Computed values

Formula & System & Functional & Remark & Result \\
\hline
an isolated pair of neutral Fe and Os atoms & lowest electronic state found, spin-unrestricted & scalar-relativistic LDA & unlike r2SCAN's & net number of unpaired spins (0.6 Å apart) 2; net number of unpaired spins (1.6 Å apart) 2 \\
an isolated pair of neutral Mo and Pd atoms & lowest electronic state found, spin-unrestricted & scalar-relativistic r2SCAN & spin-contaminated, so the true ground state's may differ & net number of unpaired spins (0.45 Å apart) 2; net number of unpaired spins (0.6 Å apart) 4; net number of unpaired spins (2 Å apart) 4; net number of unpaired spins (2.2 Å apart) 4 \\
pair of neutral Se and Sb atoms in vacuum & lowest electronic state found, unrestricted calculation & scalar-relativistic ωB97M-V & unlike r2SCAN's & net number of unpaired spins (0.45 Å apart) 3; net number of unpaired spins (0.6 Å apart) 1; net number of unpaired spins (0.7 Å apart) 1 \\
pair of neutral K and In atoms in vacuum & lowest electronic state found, unrestricted calculation & scalar-relativistic r2SCAN & - & net number of unpaired spins (0.25 Å apart) 0.00; net number of unpaired spins (0.3 Å apart) 0.00; net number of unpaired spins (0.35 Å apart) 0.00; net number of unpaired spins (0.4 Å apart) 0.00; net number of unpaired spins (0.45 Å apart) 2; net number of unpaired spins (0.5 Å apart) 4 \\
pair of neutral Li and Pt atoms in vacuum & lowest electronic state found, unrestricted calculation & scalar-relativistic r2SCAN & - & net number of unpaired spins (0.125 Å apart) 1; net number of unpaired spins (0.15 Å apart) 1; net number of unpaired spins (0.2 Å apart) 1; net number of unpaired spins (0.25 Å apart) 1; net number of unpaired spins (0.3 Å apart) 1; net number of unpaired spins (0.35 Å apart) 1 \\
pair of neutral Mg and Mo atoms in vacuum & lowest electronic state found, unrestricted calculation & scalar-relativistic MP2 & unlike r2SCAN's & net number of unpaired spins (0.45 Å apart) 0.00; net number of unpaired spins (1.6 Å apart) 2; net number of unpaired spins (2 Å apart) 6 \\
pair of neutral Co and Ta atoms in vacuum & lowest electronic state found, unrestricted calculation & scalar-relativistic r2SCAN & - & net number of unpaired spins (0.7 Å apart) 4; net number of unpaired spins (0.8 Å apart) 2; net number of unpaired spins (0.9 Å apart) 2; net number of unpaired spins (1.3 Å apart) 2; net number of unpaired spins (1.4 Å apart) 2; net number of unpaired spins (1.5 Å apart) 2 \\
pair of neutral Al and Tc atoms in vacuum & lowest electronic state found, unrestricted calculation & scalar-relativistic MP2 & less sure, as one determinant describes the pair poorly; unlike r2SCAN's & net number of unpaired spins (1.5 Å apart) 2 \\
pair of neutral Rh and Cs atoms in vacuum & lowest electronic state found, unrestricted calculation & scalar-relativistic PBE0 & unlike r2SCAN's & net number of unpaired spins (0.7 Å apart) 2 \\
pair of neutral Zn and W atoms in vacuum & lowest electronic state found, unrestricted calculation & scalar-relativistic PBE0 & unlike r2SCAN's & net number of unpaired spins (1.3 Å apart) 2 \\
pair of neutral Ru and Os atoms in vacuum & lowest electronic state found, unrestricted calculation & scalar-relativistic Hartree-Fock & unlike r2SCAN's & net number of unpaired spins (0.4 Å apart) 4; net number of unpaired spins (0.8 Å apart) 6; net number of unpaired spins (0.9 Å apart) 6; net number of unpaired spins (1 Å apart) 6; net number of unpaired spins (1.1 Å apart) 6; net number of unpaired spins (1.8 Å apart) 4 \\
pair of neutral Be and P atoms in vacuum & lowest electronic state found, unrestricted calculation & scalar-relativistic r2SCAN & - & net number of unpaired spins (0.07 Å apart) 1; net number of unpaired spins (0.1 Å apart) 1; net number of unpaired spins (0.125 Å apart) 1; net number of unpaired spins (0.15 Å apart) 1; net number of unpaired spins (0.2 Å apart) 1; net number of unpaired spins (0.25 Å apart) 1 \\
an isolated pair of neutral Co and Cd atoms & lowest electronic state found, spin-unrestricted & scalar-relativistic r2SCAN & spin-contaminated, so the true ground state's may differ & net number of unpaired spins (0.9 Å apart) 1; net number of unpaired spins (1 Å apart) 1; net number of unpaired spins (1.2 Å apart) 1; net number of unpaired spins (1.5 Å apart) 1; net number of unpaired spins (1.6 Å apart) 1 \\
pair of neutral Si and Mo atoms in vacuum & lowest electronic state found, unrestricted calculation & scalar-relativistic LDA & unlike r2SCAN's & net number of unpaired spins (0.2 Å apart) 0.00; net number of unpaired spins (0.25 Å apart) 0.00; net number of unpaired spins (0.3 Å apart) 0.00; net number of unpaired spins (0.35 Å apart) 0.00; net number of unpaired spins (1.1 Å apart) 0.00; net number of unpaired spins (1.3 Å apart) 2 \\
an isolated pair of neutral F and Y atoms & lowest electronic state found, spin-unrestricted & scalar-relativistic r2SCAN & - & net number of unpaired spins (1.1 Å apart) 0.00; net number of unpaired spins (1.2 Å apart) 0.00; net number of unpaired spins (1.3 Å apart) 0.00; net number of unpaired spins (1.4 Å apart) 0.00; net number of unpaired spins (1.5 Å apart) 0.00; net number of unpaired spins (1.6 Å apart) 0.00 \\
an isolated pair of neutral P and Ru atoms & lowest electronic state found, spin-unrestricted & scalar-relativistic MP2 & unlike r2SCAN's & net number of unpaired spins (0.7 Å apart) 1; net number of unpaired spins (0.9 Å apart) 1; net number of unpaired spins (2 Å apart) 1 \\
pair of neutral Ag and Os atoms in vacuum & lowest electronic state found, unrestricted calculation & scalar-relativistic r2SCAN & - & net number of unpaired spins (1.6 Å apart) 3; net number of unpaired spins (1.8 Å apart) 3; net number of unpaired spins (2 Å apart) 3; net number of unpaired spins (2.2 Å apart) 3; net number of unpaired spins (2.4 Å apart) 3 \\
pair of neutral Mn and Os atoms in vacuum & lowest electronic state found, unrestricted calculation & scalar-relativistic r2SCAN & - & net number of unpaired spins (0.7 Å apart) 3; net number of unpaired spins (0.8 Å apart) 3; net number of unpaired spins (0.9 Å apart) 3; net number of unpaired spins (1 Å apart) 3; net number of unpaired spins (1.1 Å apart) 3; net number of unpaired spins (1.2 Å apart) 3 \\
pair of neutral Ne and Co atoms in vacuum & lowest electronic state found, unrestricted calculation & scalar-relativistic Hartree-Fock & unlike r2SCAN's & net number of unpaired spins (1.2 Å apart) 3; net number of unpaired spins (1.3 Å apart) 3; net number of unpaired spins (1.4 Å apart) 3 \\
pair of neutral He and Ba atoms in vacuum & lowest electronic state found, unrestricted calculation & scalar-relativistic MP2 & unlike r2SCAN's & net number of unpaired spins (0.1 Å apart) 0.00; net number of unpaired spins (0.2 Å apart) 0.00; net number of unpaired spins (0.25 Å apart) 0.00; net number of unpaired spins (0.3 Å apart) 0.00; net number of unpaired spins (0.7 Å apart) 0.00; net number of unpaired spins (0.8 Å apart) 0.00 \\
pair of neutral Cl and Ag atoms in vacuum & lowest electronic state found, unrestricted calculation & scalar-relativistic r2SCAN & - & net number of unpaired spins (0.25 Å apart) 0.00; net number of unpaired spins (0.3 Å apart) 2; net number of unpaired spins (0.35 Å apart) 2; net number of unpaired spins (0.4 Å apart) 2; net number of unpaired spins (0.45 Å apart) 0.00; net number of unpaired spins (0.5 Å apart) 0.00 \\
pair of neutral V and Br atoms in vacuum & lowest electronic state found, unrestricted calculation & scalar-relativistic LDA & unlike r2SCAN's & net number of unpaired spins (1.6 Å apart) 2 \\
pair of neutral Rh and La atoms in vacuum & lowest electronic state found, unrestricted calculation & scalar-relativistic r2SCAN & spin-contaminated, so the true ground state's may differ & net number of unpaired spins (1.6 Å apart) 0.00; net number of unpaired spins (1.8 Å apart) 0.00 \\
pair of neutral Si and Ba atoms in vacuum & lowest electronic state found, unrestricted calculation & scalar-relativistic r2SCAN & - & net number of unpaired spins (1.2 Å apart) 0.00; net number of unpaired spins (1.3 Å apart) 0.00; net number of unpaired spins (1.4 Å apart) 0.00; net number of unpaired spins (1.5 Å apart) 0.00; net number of unpaired spins (1.6 Å apart) 0.00; net number of unpaired spins (1.8 Å apart) 0.00 \\
pair of neutral Rb and Cs atoms in vacuum & lowest electronic state found, unrestricted calculation & scalar-relativistic r2SCAN & - & net number of unpaired spins (0.35 Å apart) 2; net number of unpaired spins (0.4 Å apart) 2; net number of unpaired spins (0.45 Å apart) 0.00; net number of unpaired spins (0.5 Å apart) 2; net number of unpaired spins (0.7 Å apart) 0.00; net number of unpaired spins (0.8 Å apart) 0.00 \\
pair of neutral Mg and Pd atoms in vacuum & lowest electronic state found, unrestricted calculation & scalar-relativistic r2SCAN & - & net number of unpaired spins (1.3 Å apart) 0.00; net number of unpaired spins (1.4 Å apart) 0.00; net number of unpaired spins (1.5 Å apart) 0.00; net number of unpaired spins (1.6 Å apart) 0.00; net number of unpaired spins (1.8 Å apart) 0.00; net number of unpaired spins (2 Å apart) 0.00 \\
pair of neutral B and Pt atoms in vacuum & lowest electronic state found, unrestricted calculation & scalar-relativistic r2SCAN & - & net number of unpaired spins (1.1 Å apart) 1; net number of unpaired spins (1.2 Å apart) 1; net number of unpaired spins (1.3 Å apart) 1; net number of unpaired spins (1.4 Å apart) 1; net number of unpaired spins (1.5 Å apart) 1 \\
an isolated pair of neutral Ca and Pb atoms & lowest electronic state found, spin-unrestricted & scalar-relativistic Hartree-Fock & unlike r2SCAN's & net number of unpaired spins (0.6 Å apart) 4; net number of unpaired spins (1.5 Å apart) 2; net number of unpaired spins (1.6 Å apart) 2; net number of unpaired spins (1.8 Å apart) 2 \\
pair of neutral Ba and Hg atoms in vacuum & lowest electronic state found, unrestricted calculation & scalar-relativistic PBE0 & unlike r2SCAN's & net number of unpaired spins (0.8 Å apart) 4; net number of unpaired spins (3 Å apart) 0.00 \\
pair of neutral Ar and Ge atoms in vacuum & lowest electronic state found, unrestricted calculation & scalar-relativistic r2SCAN & - & net number of unpaired spins (0.2 Å apart) 4; net number of unpaired spins (0.25 Å apart) 2; net number of unpaired spins (0.3 Å apart) 2; net number of unpaired spins (0.35 Å apart) 0.00; net number of unpaired spins (0.4 Å apart) 0.00; net number of unpaired spins (0.45 Å apart) 2 \\
pair of neutral C and W atoms in vacuum & lowest electronic state found, unrestricted calculation & scalar-relativistic Hartree-Fock & unlike r2SCAN's & net number of unpaired spins (0.5 Å apart) 2; net number of unpaired spins (0.8 Å apart) 4; net number of unpaired spins (1 Å apart) 4 \\
pair of neutral Ru and Pt atoms in vacuum & lowest electronic state found, unrestricted calculation & scalar-relativistic CCSD(T) & unlike r2SCAN's & net number of unpaired spins (1.4 Å apart) 0.00; net number of unpaired spins (1.8 Å apart) 2 \\